Computed values

[DFT-r2SCAN] Ba9 Ge4 O1 in I4/m: magnitude of CQ(O) = 0.022 MHz, highest zero-field quadrupole resonance frequency of the O nuclei = 0.007 MHz
[r2SCAN+U] LiAc3Co2O9 in P-3m1: magnitude of CQ(Co) = 131 MHz, highest zero-field quadrupole resonance frequency of the Co nuclei = 28.0 MHz
[DFT-r2SCAN] ordered Na1.5Li0.5TiO3 in C2/m: magnitude of CQ(Ti) = 7.39 MHz, highest zero-field quadrupole resonance frequency of the Ti nuclei = 1.58 MHz
[r2SCAN+rVV10] C12H4Cl8CrN2 in C2/c: magnitude of CQ(N) = 1.05 MHz, highest zero-field quadrupole resonance frequency of the N nuclei = 0.958 MHz